crystal; case; functional; remark; ⁶⁹Ga principal hyperfine coupling constant (smallest in magnitude) [MHz]; middle principal value of A(⁶⁹Ga) by magnitude [MHz]; ⁶⁹Ga principal hyperfine coupling constant (largest in magnitude) [MHz]
hexagonal gallium nitride; Li dopant on a Ga site paired with an As dopant on a N site (Li_Ga–As_N), charge +1, spin 1/2, about C1 symmetry, nucleus: Ga with 4 N at 1.90 to 1.97 Å, 3.22 Å from the atom with the most spin; HSE06; "a lower, rearranged state exists; the isotropic part lacks core polarization"; -22.6; -23.2; -24.6